Computed values

[SevenNet-0+D3(BJ) (machine-learned potential)] GeP2O6F2 (P-3) (remark: without LO-TO splitting): highest Γ-point phonon frequency = 1041 cm⁻¹
[SevenNet-l3i5+D3(BJ) (machine-learned potential)] SbIn3Te6 (No. 11) (remark: without LO-TO splitting): highest Γ-point phonon frequency = 161 cm⁻¹
[DFT (r2SCAN)] CuNb6P2 (No. 189) (remark: without LO-TO splitting): highest Γ-point phonon frequency = 359 cm⁻¹
[DFT (PBEsol)] NiNb2 (No. 129) (remark: without LO-TO splitting): highest Γ-point phonon frequency = 250 cm⁻¹
[DFT (PBEsol)] Al4Ga3CuCa2 (No. 115) (remark: without LO-TO splitting): highest Γ-point phonon frequency = 342 cm⁻¹
[PET-OMat-S (machine-learned potential)] RhNi3Nb4 (No. 47) (remark: without LO-TO splitting): highest Γ-point phonon frequency = 260 cm⁻¹
[DFT (PBEsol)] Sn2CaTe3 (No. 164) (remark: without LO-TO splitting): highest Γ-point phonon frequency = 185 cm⁻¹
[MACE-MPA-0 (machine-learned potential)] Cd2Sn2S3Se (No. 25) (remark: without LO-TO splitting): highest Γ-point phonon frequency = 225 cm⁻¹
[DFT (PBEsol)] AgTeS2 (No. 31) (remark: without LO-TO splitting): highest Γ-point phonon frequency = 361 cm⁻¹
[MACE-MPA-0 (machine-learned potential)] Al8Ni4PtCo (No. 10) (remark: without LO-TO splitting): highest Γ-point phonon frequency = 364 cm⁻¹
[DFT (PBEsol)] FeBaTeO6 (No. 149) (remark: without LO-TO splitting): highest Γ-point phonon frequency = 671 cm⁻¹
[PET-OMat-S (machine-learned potential)] TiCr2AlC2 (P63/mmc) (remark: without LO-TO splitting): highest Γ-point phonon frequency = 649 cm⁻¹
[MACE-MPA-0+D3(BJ) (machine-learned potential)] As6S2Te7 (No. 12) (remark: without LO-TO splitting): highest Γ-point phonon frequency = 242 cm⁻¹
[DFT (PBEsol)] WCr6Si (No. 200) (remark: without LO-TO splitting): highest Γ-point phonon frequency = 375 cm⁻¹
[DFT (PBEsol)] Mo2Co (I4/mcm) (remark: without LO-TO splitting): highest Γ-point phonon frequency = 334 cm⁻¹
[DFT (PBEsol)] GaFe3Mn2S8 (No. 166) (remark: without LO-TO splitting): highest Γ-point phonon frequency = 361 cm⁻¹
[PET-OMAD-S (machine-learned potential)] SnMgPbS3 (No. 156) (remark: without LO-TO splitting): highest Γ-point phonon frequency = 274 cm⁻¹
[MACE-MPA-0 (machine-learned potential)] C6H28N6S6Pb2 (No. 2) (remark: without LO-TO splitting): highest Γ-point phonon frequency = 3324 cm⁻¹
[PET-OMat-S (machine-learned potential)] CoAlSe3 (No. 36) (remark: without LO-TO splitting): highest Γ-point phonon frequency = 319 cm⁻¹
[PET-OMAD-S (machine-learned potential)] Au4B (R-3m) (remark: without LO-TO splitting): highest Γ-point phonon frequency = 498 cm⁻¹
[PET-OMat-S (machine-learned potential)] HgIn4Sb4Te (R3m) (remark: without LO-TO splitting): highest Γ-point phonon frequency = 166 cm⁻¹
[PET-OMAD-S (machine-learned potential)] TaZr4C3N2 (No. 166) (remark: without LO-TO splitting): highest Γ-point phonon frequency = 662 cm⁻¹
[DFT (PBEsol)] Pd2RuW2Si4 (No. 156) (remark: without LO-TO splitting): highest Γ-point phonon frequency = 343 cm⁻¹
[r²SCAN+D3(BJ)] C10H20MgO12 (No. 2) (remark: without LO-TO splitting): highest Γ-point phonon frequency = 3605 cm⁻¹